Computed values

r2SCAN gives a dilute solid solution of iron in β-ZrSi (space group Cmcm) an enthalpy of solution of Fe substituting for Zr of 1.32 eV, a heat of solution of iron on the zirconium sublattice at the solubility limit of 1.92 eV, a ΔV per Fe-for-Zr substitution of -5.9 Å3 and a solute–vacancy binding energy of Fe substituting for Zr of 0.25 eV.